DFT results

4H-silicon carbide (space group P63mc, no. 186), point defect Ni_Si, 4H polytype, charge +1, spin 1/2, on the hexagonal site of Si, about Cs symmetry, nucleus: Si with 4 C at 1.87 to 1.89 Å, 3.13 Å from the atom with the most spin, mean of 2 alike
functional: r2SCAN on HSE06 geometries
net spin within the atom's Voronoi cell: 0.014 electrons

silicon (Si), point defect Ta_i, charge 0, spin 1/2, about C3v symmetry, nucleus: Ta with 10 Si at 2.45 to 2.81 Å, part of the defect and with the most spin
functional: PBEsol on HSE06 geometries
remark: sensitive to the k-mesh
net spin within the atom's Voronoi cell: 0.187 electrons

m-hafnium oxide, N_i–Si_Hf pair, charge 0, spin 1/2, about C1 symmetry, nucleus: Si with 4 O at 1.68 to 1.85 Å and 1 N at 1.87 Å, part of the defect, 1.87 Å from the atom with the most spin
functional: r2SCAN on HSE06 geometries
remark: this charge is never the stable one
net spin within the atom's Voronoi cell: -0.005 electrons

alpha-quartz silica, Ga_Si–C_O pair, charge -1, spin 1, about C1 symmetry, nucleus: Si with 3 O at 1.62 to 1.63 Å and 1 C at 1.77 Å, 1.77 Å from the atom with the most spin
functional: DD-PBE0 on HSE06 geometries
net spin within the atom's Voronoi cell: 0.069 electrons

zinc-blende SiGe (space group F-43m, no. 216), V_Si–C_Si pair, an ordered alloy, charge -1, spin 1/2, about Cs symmetry, nucleus: Ge with 3 Si at 2.41 to 2.44 Å, with the most spin, mean of 2 alike
functional: PBEsol on HSE06 geometries
remark: the ground state is unsure; may be spin-contaminated
net spin within the atom's Voronoi cell: 0.170 electrons

beta-silicon nitride (space group P63/m, no. 176), point defect S_N, charge -2, spin 1/2, on the N site with 3 Si at a mean 1.74 Å, about C1 symmetry, nucleus: Si with 3 N at 1.77 to 1.85 Å and 1 Si at 2.44 Å, 3.03 Å from the atom with the most spin
functional: PBEsol on HSE06 geometries
remark: this charge is never the stable one
net spin within the atom's Voronoi cell: 0.091 electrons

IGZO (InGaZnO4) (space group P2/m, no. 10), Zn_Ga–Sn_In pair, Ga and Zn ordered in rows, charge +1, spin 1/2, on the In site with 6 O at a mean 2.19 Å, about Cs symmetry, nucleus: Sn with 6 O at 2.07 to 2.11 Å, part of the defect, 5.81 Å from the atom with the most spin
functional: HSE06 hybrid DFT
net spin within the atom's Voronoi cell: 0.000 electrons

disilicon dinitride oxide (Si2N2O) (space group Cmc21, no. 36), V_O–C_N pair, charge 0, spin 1/2, about C1 symmetry, nucleus: Si with 1 O at 1.63 Å, 2 N at 1.72 to 1.73 Å and 1 C at 1.81 Å, 1.81 Å from the atom with the most spin
functional: HSE06 hybrid DFT
net spin within the atom's Voronoi cell: 0.018 electrons
integrated s spin density inside the atomic PAW sphere: -0.004 electrons
l = 1 component of the spin population in the atom's PAW sphere: -0.005 electrons
N_d↑ − N_d↓ in the atom's PAW sphere: 0.009 electrons